* rhombohedral WHfLi₂S₆ (No. 146): optB86b-vdW computed band gap E_g 0.68 eV